## w-AlN with 16.7% Y on the cation sublattice, ordered as complete columns parallel to c, stress-free, Al40Y8N48 cell
r²SCAN+rVV10 results
mean bond length of Y: 2.244 Å

## perovskite SrZrO₃ supercell of 8 formula units with 2 Sr replaced by Y and another 1 Sr removed, lowest arrangement found, stress-free, space group Pm
r²SCAN+rVV10 results
remark: not checked against measurements
mean bond length of Y: 2.435 Å
shortest bond of Y: 2.290 Å
effective coordination number of Y: 7.7
largest displacement of Y from its ideal site: 0.41 Å
mean bond length of Sr: 2.610 Å
shortest bond of Sr: 2.422 Å